* ScTiO (P4/nmm): DFT-r2SCAN shortest Sc–O bond length 2.19 angstrom, shortest Ti–O bond length 2.19 angstrom
* In2ZnGeN4 (I-42m): DFT-r2SCAN shortest Ge–N bond length 1.88 angstrom, shortest Zn–N bond length 2.09 angstrom, shortest In–N bond length 2.14 angstrom
* A15 trimolybdenum silicide (Pm-3n): DFT-r2SCAN minimum Mo–Mo interatomic distance 2.44 angstrom, shortest Mo–Si bond length 2.73 angstrom
* strontium titanium molybdenum oxide Sr2TiMoO6 (C2/m): r2SCAN+U shortest Ti–O bond length 1.95 angstrom, shortest Mo–O bond length 1.99 angstrom, shortest Sr–O bond length 2.61 angstrom
* zinc dicyanamide (Pnma): r2SCAN+rVV10 shortest C–N bond length 1.16 angstrom, shortest Zn–N bond length 1.92 angstrom
* strontium calcium sulfide Sr5CaS6 (C2/m): r2SCAN+rVV10 shortest Ca–S bond length 2.92 angstrom, shortest Sr–S bond length 2.98 angstrom
* Au(AsF6)2 (P-1): r2SCAN+rVV10 shortest As–F bond length 1.69 angstrom, shortest Au–F bond length 2.12 angstrom
* strontium magnesium phosphide Sr2Mg2P3 (C2/m): DFT-r2SCAN minimum P–P interatomic distance 2.29 angstrom, shortest Mg–P bond length 2.52 angstrom, shortest Sr–P bond length 3.07 angstrom
* NbS2F2 (P-1): r2SCAN+rVV10 minimum S–S interatomic distance 2.02 angstrom, shortest Nb–F bond length 2.11 angstrom
* SbSiSe3 (R-3): r2SCAN+rVV10 minimum Si–Si interatomic distance 2.28 angstrom, shortest Si–Se bond length 2.29 angstrom, shortest Sb–Se bond length 2.91 angstrom
* double perovskite SmSr2SbO6: DFT-r2SCAN shortest Sb–O bond length 1.99 angstrom, shortest Sm–O bond length 2.29 angstrom, shortest Sr–O bond length 2.53 angstrom
* strontium zinc rhenium oxide Sr4ZnRe2O12 (R-3m): DFT-r2SCAN shortest Re–O bond length 1.82 angstrom, shortest Zn–O bond length 2.05 angstrom, shortest Sr–O bond length 2.67 angstrom
* ordered Sc0.25Ga0.75N (Cm): DFT-r2SCAN shortest Ga–N bond length 1.93 angstrom, shortest Sc–N bond length 2.03 angstrom
* barium zirconium titanium oxide Ba3ZrTi2O9 (P-3m1): DFT-r2SCAN shortest Ti–O bond length 1.98 angstrom, shortest Zr–O bond length 2.10 angstrom, shortest Ba–O bond length 2.84 angstrom
* CuGaTeS (I212121): DFT-r2SCAN shortest Cu–S bond length 2.33 angstrom, shortest Ga–S bond length 2.36 angstrom, shortest Cu–Te bond length 2.57 angstrom
* GeTeSe (P21/m): r2SCAN+rVV10 shortest Ge–Se bond length 2.53 angstrom, minimum Te–Te interatomic distance 2.87 angstrom
* NiS3O9 (Cc): r2SCAN+U shortest S–O bond length 1.43 angstrom, shortest Ni–O bond length 2.00 angstrom
* Mo3WTe2Se2S4 (P3m1): r2SCAN+rVV10 shortest Mo–S bond length 2.43 angstrom, shortest W–S bond length 2.43 angstrom, shortest Mo–Se bond length 2.52 angstrom, shortest Mo–Te bond length 2.68 angstrom
* sodium lanthanum selenide NaLaSe2 (R-3m): r2SCAN+rVV10 shortest La–Se bond length 3.01 angstrom, shortest Na–Se bond length 3.07 angstrom
* MnInTeO6 (Pc): r2SCAN+U shortest Te–O bond length 1.90 angstrom, shortest Mn–O bond length 1.92 angstrom, shortest In–O bond length 2.10 angstrom
* europium thiosilicate (P21/m): DFT-r2SCAN shortest Si–S bond length 2.12 angstrom, shortest Eu–S bond length 2.92 angstrom
* lanthanum erbium sulfide LaEr3S6 (P21/m): DFT-r2SCAN shortest Er–S bond length 2.63 angstrom, shortest La–S bond length 2.94 angstrom
* wurtzite beryllium selenide: DFT-r2SCAN shortest Be–Se bond length 2.23 angstrom
* Ba2NbO9P2F (P21): DFT-r2SCAN shortest P–O bond length 1.51 angstrom, shortest Nb–O bond length 1.76 angstrom, shortest Nb–F bond length 2.12 angstrom, shortest Ba–O bond length 2.64 angstrom
* AgGaSiSe4 (I-4): r2SCAN+rVV10 shortest Si–Se bond length 2.29 angstrom, shortest Ga–Se bond length 2.43 angstrom, shortest Ag–Se bond length 2.63 angstrom
* Sr3BN3 (P4/mmm): DFT-r2SCAN shortest B–N bond length 1.35 angstrom, shortest Sr–N bond length 2.40 angstrom
* double perovskite OsZnBa2O6: DFT-r2SCAN shortest Os–O bond length 1.93 angstrom, shortest Zn–O bond length 2.11 angstrom, shortest Ba–O bond length 2.86 angstrom
* rhodium indium tin selenide Rh3InSnSe2 (R-3m): DFT-r2SCAN shortest Rh–Se bond length 2.39 angstrom, shortest Rh–Sn bond length 2.84 angstrom, shortest Rh–In bond length 2.87 angstrom
* strontium bismuth oxide Sr4BiO7 (P21): DFT-r2SCAN shortest Bi–O bond length 2.07 angstrom, shortest Sr–O bond length 2.35 angstrom
* barium indium osmium oxide Ba2InOsO6 (Fm-3m): DFT-r2SCAN shortest Os–O bond length 1.97 angstrom, shortest In–O bond length 2.15 angstrom, shortest Ba–O bond length 2.91 angstrom
* ordered Sr0.5Ca0.5S (R-3m): r2SCAN+rVV10 shortest Ca–S bond length 2.87 angstrom, shortest Sr–S bond length 2.98 angstrom
* Sr2CaO3 (Fddd): DFT-r2SCAN shortest Ca–O bond length 2.46 angstrom, shortest Sr–O bond length 2.50 angstrom